First-principles data

When Ba2CaSrTaNbO9 (P3m1) is calculated with AM05 (remark: doubtful: the cell and its end members may not have kept one structure), the energy of mixing from Ba3SrTaNbO9 and Ca3SrTaNbO9 in the P3m1 structure is 18.81 meV/atom. When BaCa$_{2}$SrTaNbO$_{9}$ (P3m1) is calculated with r2SCAN (remark: doubtful: the cell and its end members may not have kept one structure), the energy of mixing from Ba3SrTaNbO9 and Ca3SrTaNbO9 in the P3m1 structure is 9.017 meV/atom.